Formula; Symmetry; System; Method; Remark; Result
amorphous indium zinc oxide with In:Zn = 2:1; -; -; DFT (r2SCAN); a learned potential made the glass; "high-frequency dielectric constant 4.54; density 6.48 g/cm³"
clean TiN (100) facet; -; reaction W(CO)6 → W(CO)5* + CO*, lateral cell area: 1.16 nm²; optB88-vdW//r²SCAN+rVV10; r2SCAN+rVV10 missed its lab check on barriers; "activation barrier from the adsorbed state 0.51 eV; transition-state energy relative to the separated reactants -0.86 eV"
a-Al2O3 with an OH site density of 7.2 sites/nm²; -; "bis(tert-butylimido)bis(dimethylamido)molybdenum adsorbed on a full inhibitor layer of aniline (bound by aniline + OH* → C6H6N* + H2O; 4.5 per nm²), 1.11 nm² surface unit cell, gas-phase pressure of 10 Pa"; transition-state theory on HSE06-D3(BJ)//r²SCAN+rVV10; "not checked against measurements; crowded by its periodic images; one patch of a glass that a learned potential made; the slab has a lower form; with estimated vibrations"; common logarithm of the fraction of sites occupied by the intact molecule at equilibrium at 250 °C, disregarding reactions -8.2
amorphous indium gallium zinc oxide with an atomic ratio of In:Ga:Zn = 10:1:1; -; "O atom (bonded to 2 In and 1 Ga; 2.82 Å from the defect) at an O vacancy holding one H (charge +1; as H on metal; the missing O was bonded to 3 In; nearest metals In at 1.9 Å, In at 2.2 Å, In at 2.8 Å, In at 3.3 Å and In at 3.6 Å)"; DFT (r2SCAN); "such values missed their lab check; a learned potential made the glass"; "¹⁷O QCC (C_Q) 5.14 MHz; electric field gradient asymmetry parameter 0.44"
m-HfO2; -; vacancy–In defect pair (v_{O}–In_{Hf}), charge -2, spin 1/2, on the O site with 3 Hf at a mean 2.08 Å, about C1 symmetry, nucleus: Hf with 7 O at 2.04 to 2.26 Å, 3.57 Å from the atom with the most spin; hybrid DFT (HSE06); "hardly checked against measurements for such a metal; the orbital term is left out, and may be large; the isotropic part lacks core polarization"; "isotropic hyperfine coupling constant of ¹⁷⁷Hf 10.2 MHz; ¹⁷⁷Hf dipolar HFC A_dip (A∥ = A_iso + 2A_dip) -0.34 MHz"
CHC/NiSi(111), Ni/Si-terminated surface; -; simulation cell of 1.16 nm² in the surface plane; r²SCAN+rVV10//rev-vdW-DF2; "not checked against measurements; the surface itself rearranges; at best metastable in rev-vdW-DF2"; E_f per adsorbate at 8.6 nm⁻² (average, referenced to CH4(g) and H2(g)) 3.77 eV
substitutional N on the O site in amorphous Ga-Zn-O (Ga:Zn = 2:1); -; site: O, original bonds: O–Ga 1.84 Å, O–Ga 1.86 Å, O–Ga 1.87 Å; DFT (r2SCAN); "a learned potential made the glass; not checked against measurements, and a related check on crystals missed; the RPA puts such levels lower in energy; one site in one model"; transition level (+/-) below Ec 1.34 eV
reaction Ti(OH)(g) + e⁻ → Ti⁻(g) + OH(g); -; -; CCSD(T)//ωB97X-D3(BJ); "not checked against measurements; a ground state's spin is unsure"; thermochemical threshold at 0 K 4.46 eV
the gas-phase reaction Ru(PhEt)(tBu-dad) → Ru(PhEt) + tBu-dad; -; PhEt: ethylbenzene, tBu-dad: 1,4-di-tert-butyl-1,4-diazabutadiene; a collision-limit estimate on PBE0-D3(BJ); "not checked against measurements; the functionals disagree widely"; "log10 of the upper limit to the high-pressure-limit rate constant (s⁻¹) at 200 °C -14.5; log10 of the upper limit to the high-pressure-limit rate constant (s⁻¹) at 300 °C -8.2; log10 of the upper limit to the high-pressure-limit rate constant (s⁻¹) at 400 °C -3.7"
InGaZnO4; P2/m; Mg on Zn's site next to interstitial H, Ga and Zn ordered in rows, charge +1, C1 symmetry, local vibrational mode: the 2nd highest of 3, a bend or wag of H across its bond to O; DFT (r2SCAN); -; Δω_harm (¹⁶O → ¹⁸O at an O site 0.97 Å from the defect H) -2.8 cm^-1
LaRh3B2; P6/mmm; r2SCAN structure; LAK + Boltzmann transport with a constant mean free path; "the same calculation in r2SCAN missed its lab check; so anisotropic that a polycrystal's value can lie far from the mean"; "nH(295 K) from the magnitude of the mean Hall coefficient 1.64 ×10²² cm⁻³; Hall mobility at 295 K normalized to a 1 nm mean free path 3.52 cm² V⁻¹ s⁻¹"
HCl* dissociation to Cl* and H* on the Si-terminated NiSi2(111) surface; -; -; r²SCAN+rVV10//rev-vdW-DF2; the same calculation in rev-vdW-DF2 missed its lab check; "Ea from the adsorbed reactant 0.27 eV; transition-state energy relative to the gas-phase reactant 0.07 eV"